Computed values

monoclinic ZrO2, Ge substitutional on Zr complexed with a Si substitutional on Zr, charge +1, C1 symmetry, local vibrational mode: the 2nd highest of 3, mainly a stretch of O-Si by DFT (r2SCAN) => fractional contribution to the mode's kinetic energy from the larger contributor of 2 oxygen atoms 1.64 Å from the defect's silicon 0.66, mode kinetic energy fraction on the defect Si 0.19, proportion of the vibrational mode's kinetic energy carried by an O neighbour 1.64 Å away from the Si of the defect (lesser share of 2 such neighbours) 0.06, modal KE fraction (O neighbour, 1.68 Å from defect Si) 0.04
gaseous Zr(vinyl)4, name: tetravinylzirconium by binary-encounter-Bethe (BEB) theory on G0W0 levels//ωB97X-D3(BJ) (remark: not checked against measurements) => electron-impact ionisation rate coefficient for Maxwellian electrons at kT = 2 eV 1.1e-15 m³/s, electron-impact ionisation rate coefficient for Maxwellian electrons at kT = 3 eV 7.9e-15 m³/s, electron-impact ionisation rate coefficient for Maxwellian electrons at kT = 5 eV 4.5e-14 m³/s, electron-impact ionisation rate coefficient for Maxwellian electrons at kT = 10 eV 2.1e-13 m³/s
clean GaAs (111)B substrate with the (2×2) surface structure, reaction H2S(g) → SH* + H* (dissociative adsorption) at two atoms of one trimer (bare As and bare As), lateral cell area of 1.66 nm² by rev-vdW-DF2//r2SCAN+rVV10 (remark: not checked against measurements; other bonds change too) => energy of the product relative to the separated reactants 1.19 eV
reaction Ti(CH3)2Cp2* → Ti(cyclo[CCHCHCHCH])(CH3)2(Cp)* + H* on Si-terminated C54-TiSi2(111) precovered with 5.5 I per nm², lateral cell area: 1.82 nm² by rev-vdW-DF2 (remark: the surface itself rearranges; the layer rearranges into a higher form than its reference, and a lower one may exist) => C-H bond length in the transition state (breaking bond) 1.62 Å, rigid-slab imaginary frequency at the first-order saddle point, given as a positive number 971 cm-1, net atomic Bader charges summed over the adsorbate in the transition state -0.66 e, zero-point energy contribution to the forward activation barrier -0.20 eV
GaP (F-43m) with a substitutional zinc concentration of 1.5×10²¹ cm⁻³ (6.25% of the gallium sublattice), neutral dopants on a regular lattice, r2SCAN cell of the dopant-free crystal, SOC off by HSE06 on r2SCAN geometries (remark: this method missed its lab check) => theoretical doping-induced band gap change between the host-like band edges -0.046 eV
wurtzite AlN [No. 186], Hf substitutional on Al complexed with a N-site vacancy, total magnetization (μB): 1 for q = +3, 0 for q = +2 by HISS + one-dimensional multiphonon theory with HSE06 coupling (remark: the pair isn't bound at some charges; the repulsion is overstated; such values missed their lab check badly, and real capture can be far faster) => hole capture cross-section σp at 300 K via direct multiphonon emission, defect charge q = +2 before capture 8e-21 cm²
α-cristobalite SiO2(101) surface with 4.9 single silanol groups per nm², surface O atom (bonded to H and Si, and to W of the adsorbate; 0.1 Å above the adsorbate-free surface's top heavy atom) beside the adsorbed product of the step W(CO)6 → W(CO)5* + CO, adsorbed at a surface density of 0.61 × 10¹⁴ per cm² by PBEsol ΔSCF on r2SCAN+rVV10 geometries (remark: its lab check passed, but had no case like this; the product may have lower forms) => O 1s BE (vs. E_vac of the adsorbate-free surface, one-point calibration to experiment) 539.23 eV, O 1s BE shift from the substrate signal 1.29 eV
clean Co(0001), C atom (bonded to 2 H, C and Ga; C-C 1.52 Å, C-Ga 2.00 Å) of intact adsorbed GaEt3, adsorbed at a surface density of 1.19 × 10¹⁴ per cm² by PBEsol ΔSCF on r2SCAN+rVV10 geometries (remark: its lab check passed, but had no case like this; at best metastable, as a reacted form is lower) => binding energy of the C 1s photoemission line (zero at the Fermi level, calibrated using one measured line) 283.32 eV
an adatom of S on free-standing monolayer 1T-ZrS2 by hybrid DFT (HSE06) (remark: one charge is never the lowest in HSE06 (negative U); a charge is only barely stable; such values missed their lab check) => E(-1/-2) - E_VBM 1.78 eV, E_CBM - E(-1/-2) 0.27 eV
corundum (Al2O3), Cl substitutional on O complexed with a Cl substitutional on O, charge +1, spin 1/2, about C1 symmetry, nucleus: Al with 6 O at 1.93 to 2.01 Å, 2.63 Å from the atom with the most spin by hybrid DFT (HSE06) (remark: this charge is never the stable one; the isotropic part lacks core polarization) => aluminum-27 A-tensor principal value closest to zero 224 MHz, ²⁷Al principal hyperfine constant Aii (middle in magnitude) 224 MHz, ²⁷Al principal hyperfine constant Aii (largest in magnitude) 272 MHz
amorphous indium-zinc oxide (1:5 In:Zn), O atom (bonded to 4 Zn; 3.88 Å from the defect) at interstitial H (charge +1; as a hydroxyl; nearest metals Zn at 2.3 Å, Zn at 2.3 Å, Zn at 2.6 Å, Zn at 2.6 Å and Zn at 2.7 Å) by DFT (r2SCAN) (remark: not checked against measurements; a learned potential made the glass; without the cell's charged background, about 0.2 eV higher per unit of positive charge; with the core hole its sign may differ) => initial-state O 1s binding energy relative to the average for oxygen in the defect-free film 0.08 eV, O 1s BE shift (initial state only, same atom, defective minus pristine) 0.09 eV
amorphous In-Ga-Zn oxide (In:Ga:Zn = 1:1:2), Ga atom (bonded to 4 O; 2.92 Å from the defect) at interstitial H (charge +1; as a hydroxyl; nearest metals Ga at 2.5 Å, In at 2.6 Å, In at 2.7 Å, Ga at 2.9 Å and Zn at 3.0 Å) by DFT (r2SCAN) (remark: not checked against measurements; a learned potential made the glass; without the cell's charged background, about 0.2 eV higher per unit of positive charge; with the core hole its sign may differ) => initial-state Ga 1s binding energy relative to the average for gallium in the defect-free film 0.13 eV, Ga 1s BE shift (initial state only, same atom, defective minus pristine) 0.11 eV